DFT results

Q: What does DFT (PBEsol) give for ordered Sn0.5Ge0.5Te (010) (No. 8) (6.4 Å film)?
A: The mean distance to the nearest neighbour is 2.752 Å, the distance between the film's outermost nuclei is 4.285 Å and the shortest distance between two atoms is 2.566 Å.

Q: What does DFT (PBE) give for a thin film exposing the (100) face of zirconia (about 9 Å thick, with Sn for the outermost Zr)?
A: The mean distance to the nearest neighbour is 2.082 Å, the height between the outermost atoms is 7.465 Å and the distance from a replaced site to the nearest atom of the rest of the film is 2.041 Å.